With HSE06-D3//r2SCAN+rVV10, we obtain for adsorption structure of BF₃ on bare, non-hydroxylated m-HfO₂(-111) (associative (non-dissociative) adsorption at 0.76 nm⁻²) (remark: not checked against measurements) an adsorption energy (negative if bound) of -2.43 eV.
Calculations on a single F-for-O substitution in an amorphous InGaZnO₄ model obtained by cooling at 270 K ps⁻¹ (charge +1, as a fluoride ion, with F bonded to Zn at 1.98 Å, Zn at 2.09 Å, In at 2.36 Å, Zn at 2.45 Å) with r²SCAN (remark: a learned potential made the glass) yield a highest harmonic wavenumber of the defect with the host atoms frozen of 369 cm-1 and a QTAIM charge of that F atom of -0.79 e.
Calculations on the Rh(EtCp)(chd)/H₂ thermal ALD process for Rh on Rh(111) (doses: 10 Pa for 2 s then 100 Pa for 10 s, with 5 s purges, chd: 1,3-cyclohexadiene) with a mean-field microkinetic model on rev-vdW-DF2 (worse than guessing on published processes) (remark: this model missed its lab check; the model has no sink for the precursor's carbon, so any that stays limits growth; the precursor may go on decomposing, so the real window may end far lower; the film may be impure) yield a low-temperature edge of the ALD window for temperatures scanned from 50 to 400 °C of 300 °C.
Calculations on a Cl atom (bonded to Hf) of intact adsorbed HfCl4 on bare α-Al2O3(0001) (coverage 0.73 per nm²) with PBEsol ΔSCF on r2SCAN+rVV10 geometries (remark: not checked against measurements; at best metastable, as a reacted form is lower) yield a Cl 2p3/2 core-level shift (CLS) from the line of Cl bound to Hf in gas-phase HfCl₄ of -2.76 eV.
With r2SCAN+rVV10, we obtain for the band of the symmetric C-H stretch of CH3 bonded to Si (3 modes per cell) at the reacting site after the step O-H* + SiMe3(OEt) → O-SiMe3* + EtOH on amorphous SiO₂ with 4.1 OH/nm² (cell area 1.5 nm²) (remark: such values missed their lab check in r2SCAN+rVV10; one small patch, and a learned potential made the glass; the product may have lower forms) a lowest harmonic frequency in the band of 3012 cm-1 and a position of the band's highest-lying mode in the harmonic approximation of 3018 cm-1.
With r2SCAN+rVV10//rev-vdW-DF2, we obtain for H₂ on O-precovered Mo(321) (10.8 O/nm²) (surface cell area 1.11 nm²) (remark: the same calculation in rev-vdW-DF2 missed its lab check on clean surfaces) an adsorption energy E_ads (negative = bound) of -0.36 eV.
With PBEsol, we obtain for HfO₂:Sc (Pca2₁, 6.25% cation-site substitution, 1.56% of O sites vacant for charge balance) (film orientation (001), biaxial strain +2%, alloy model: one Hf₃₀Sc₂O₆₃ SQS, domain state: single, tensor axes: 1 = long axis, 3 = P direction from the fluorite reference) (remark: not checked against measurements) an elastic tensor component C44 of 80 GPa, an elastic tensor component C55 of 67 GPa and an elastic tensor component C66 of 101 GPa.
With ωB97M-V/SMD//B3LYP-D4 with no outer waters, we obtain for the aqueous conversion of [FeF(OH)(H2O)4]⁺ (octahedral, sextet) to [FeF(OH)(H2O)3]⁺ (trigonal bipyramidal, sextet) (balanced by liquid water) (remark: not checked against measurements) a standard Gibbs free energy change at 25 °C of 20.8 kJ mol⁻¹.
With HSE06 on r2SCAN geometries (VASP), we obtain for Te_Si at a single Shockley stacking fault (1SSF) of type (3,1) on (0001) in hexagonal SiC (silicon carbide) (space group P6₃mc) (polytype 4H, Zhdanov numbers along the outward normal of the Si face, net charge 0) (remark: not checked against measurements; a lower structure may be missing) a segregation energy E_seg from a cubic site in the bulk to the site nearest the stacking-fault plane (negative values indicate attraction) of -0.189 eV.
With B2GP-PLYP-D3(BJ)//ωB97X-D3(BJ), we obtain for F-atom loss on electron ionization of gaseous FeOF (products: FeO⁺ + F + 2 e⁻) (remark: not checked against measurements; a ground state's spin is unsure) a minimum energy thermochemically required for the reaction at 0 K of 13.54 eV.
With r2SCAN+rVV10, we obtain for HfO₂:Bi (Pca2₁, 12.5% cation-site substitution, 3.12% of O sites vacant for charge balance) (no applied stress, one quasirandom Hf₂₈Bi₄O₆₂ supercell, lowest-energy route found for polarity inversion of 32 f.u., path unconstrained) a volume per cation at the transition state of 34.44 Å³ and a calculated band gap (at the transition state) of 3.04 eV.
Calculations on the reaction Si-Si + H2O → Si-OH + H-Si of one molecule with one Si-Si bond in x = 1.5 composition of a-SiOₓ modeled by Si₄₄O₆₆ (at one 2.42 Å bond picked for a low transition state and for a low product, with the attacked Si bonded to 2 O and 2 Si, and the leaving Si to 2 O and 2 Si at angles of 102°, 111° and 117° to the bond) with r2SCAN+rVV10 (remark: barely checked against measurements; the glass is a bond-switching model; probably about 0.2 eV too low, to judge by coupled cluster on molecules) yield an energy of the transition state with respect to the separated reactants (free molecule and glass) of 0.97 eV and an ETS − E(lowest state of the molecule beside the bond) of 1.35 eV.
Calculations on Zr-substituted rutile TiO₂ (1 Zr_Ti per 8-f.u. cell) (P1 structure, (101) film constrained to the SnO₂ lattice, directions refer to the ideal rutile cell, single-domain response at fixed strain and 0 K) with r2SCAN+rVV10 with PBEsol's Born charges and ε∞ (remark: this method missed its lab check; for one orientation of the dopants; the cell is polar, so this may be a frozen ferroelectric's response; r2SCAN+rVV10 missed a lab check of how strain shifts anatase's soft mode; undoped rutile TiO2 comes out much too soft) yield an induced polarization along the film normal at E = 1 MV/cm (softer bias polarity) of 12.58 μC/cm² and a dielectric energy storage density under 1 MV/cm perpendicular to the film for the softer field sign of 6.12 J/cm³.
With r2SCAN-D4//ωB97X-D3(BJ), we obtain for gaseous Ti(NH2)3(NMe2) (name: triamido(dimethylamido)titanium) (remark: not checked against measurements) a vertical ionization potential of 7.78 eV, an adiabatic ionization energy of 6.91 eV, an adiabatic electron affinity EA_ad of -0.08 eV and a vertical detachment energy (VDE) of the anion of 0.42 eV.
With r²SCAN, we obtain for an O atom (neighbours Zn at 2.03 Å (which has 4 O), Ga at 2.14 Å (4 O), In at 2.20 Å (4 O), In at 2.26 Å (6 O); 2.7 Å from the defect) at an O vacancy (charge +1; the missing O was bonded to 2 In and 1 Ga; nearest metals Ga at 1.8 Å, In at 2.0 Å, In at 2.9 Å, In at 3.3 Å and Zn at 3.3 Å) in amorphous In-Ga-Zn oxide (In:Ga:Zn = 3:1:1) (remark: not checked against measurements; a learned potential made the glass; this form is never the stable one in HSE06) a ¹⁷O a_iso of -162 MHz, a ¹⁷O HFC tensor principal value of least magnitude of -141 MHz, a principal value of A(¹⁷O) with the second-largest magnitude of -143 MHz and a largest-magnitude ¹⁷O A-tensor principal component of -202 MHz.
Calculations on the gas-phase dissociative ionization e⁻ + SiMe2(SiH3) → SiMe(SiH3) + CH3⁺ + 2 e⁻ with CCSD(T)//ωB97X-D3(BJ) (remark: not checked against measurements) yield a minimum energy thermochemically required for the reaction at 0 K of 12.61 eV.
Calculations on gaseous VBr⁺ (cation of: vanadium monobromide) with ωB97M-V//ωB97X-D3(BJ) yield a spin multiplicity of the ground state of 4.
With HSE06, we obtain for phosphorus at the oxygen position in rock salt magnesium oxide (most favourable atomic arrangement for each defect charge) (remark: the supercell may bias an open shell's anisotropy; not checked against measurements) a defect level E(0/-1) − Ev, hydrostatic strain with ΔV/V₀ = -1.5% of 3.208 eV, a defect level E(0/-1) − Ev, hydrostatic strain with ΔV/V₀ = +1.5% of 3.080 eV, an ε(0/-1) − E_VBM at -2% (001) biaxial strain, lowest-energy orientation of 3.204 eV, an ε(0/-1) − E_VBM at +2% (001) biaxial strain, lowest-energy orientation of 2.990 eV, a (0/-1) charge transition level above the VBM at -1% strain under uniaxial stress along [110], most favorable defect orientation of 3.174 eV and a (0/-1) charge transition level above the VBM at +1% strain under uniaxial stress along [110], most favorable defect orientation of 3.102 eV.
With r2SCAN on HSE06 geometries, we obtain for tungsten at the gallium position in monoclinic gallium oxide (charge +2, spin 1/2, on the Ga site with 6 O at a mean 2.00 Å, about Cs symmetry, nucleus: Ga with 4 O at 1.81 to 1.93 Å, 3.4 Å from the atom with the most spin) (remark: the isotropic part lacks core polarization; in a test radical the isotropic part was over 25% off the all-electron value) an isotropic hyperfine parameter a(⁶⁹Ga) of 7.21 MHz and a dipolar hyperfine coupling T(⁶⁹Ga) (A∥ = A_iso + 2T) of 0.42 MHz.
Calculations on an In atom (neighbours O at 2.09, 2.13, 2.16, 2.17 and 2.35 Å; H at 1.90 Å; nearest metal In at 3.05 Å; 1.9 Å from the defect) at interstitial H (charge -1; as H on metal; nearest metals In at 1.9 Å, In at 2.0 Å, In at 3.2 Å, In at 3.4 Å and In at 3.5 Å) in amorphous ternary oxide containing indium and gallium in a mole ratio of 3 to 1 with r²SCAN (remark: such values missed their lab check, which had only other elements; a learned potential made the glass; usually not the lowest form at this charge) yield a ¹¹⁵In nuclear quadrupole coupling constant (C_Q) of 107 MHz and an EFG asymmetry parameter η of 0.83.
With HSE06 on r2SCAN+rVV10 geometries, we obtain for the 180-degree domain wall lying in the (100) plane of tetragonal PbTi₀.₅₈₃Zr₀.₄₁₇O₃ (1 random config., N_sites = 180) (remark: not checked against measurements) a domain wall energy of 151 mJ/m².
With RPBE//r2SCAN+rVV10, we obtain for a neutral O atom on N's site in clean GaN(10-10), strained by −3.0% in its plane (1.24 nm² cell) (remark: r2SCAN+rVV10 missed its lab check; includes a rearrangement of the surface; the reference has a trapped carrier, so it depends on that one's depth) a subsurface segregation energy from layer 6 to layer 2, negative if favored of -0.49 eV.
Calculations on boron-doped wurtzite AlN (4.17% of cation sites) (zero external stress, single Al₄₆B₂N₄₈ SQS cell, concerted ferroelectric switching via layered hexagonal geometry) with r2SCAN+rVV10 (remark: not checked against measurements) yield a switching barrier Eb of 255.6 meV per formula unit and an energy of the polarization-reversed state with respect to the starting state, for a fixed dopant arrangement of 0.0 meV per formula unit.
Calculations on the TeF₄⁻ + F dissociation channel of electron attachment to an isolated TeF₅ molecule with B2GP-PLYP-D3(BJ)//ωB97X-D3(BJ) (remark: not checked against measurements) yield a minimum energy thermochemically required for the reaction at 0 K of -0.47 eV.